Simulation summary

## β-Si3N4(0001) with 6.0 OH and 6.0 NH per nm², carrying the product of O-H* + Ru(cymene)(chd) → O-Ru(cymene)(chd·H)*, reaction Ru(cymene)(chd·H)* + H2 → RuH(cymene)* + chd·H2, cell footprint 1.50 nm²
HSE06-D3(BJ)//r²SCAN+rVV10 results
remark: not checked against measurements; the slab has a lower form
reaction energy (from the separated reactants to the adsorbed products): -0.54 eV
reaction energy (from the separated reactants to the separated products): -0.06 eV
reaction energy (from the separated reactants to the separated products, with the surface annealed): -0.16 eV
desorption energy of the gaseous product: 0.48 eV